| Formula | System | Functional | Remark | Absolute IR intensity A per cell (E-field perpendicular to the surface) [km/mol] |
|---|---|---|---|---|
| amorphous SiO2 surface carrying 4.1 × 10¹⁴ OH/cm² | band of the antisymmetric Si-O stretch of O bonded to C and Si (mixed with the O-C stretch of CH3 bonded to O; one mode per cell) at the reacting site after the step O-H* + Si(nPr)(OMe)3 → O-Si(OMe)3* + C3H8, supercell cross-section 1.5 nm² | rev-vdW-DF2 | not checked against measurements; one small patch, and a learned potential made the glass; the product may have lower forms | 63 |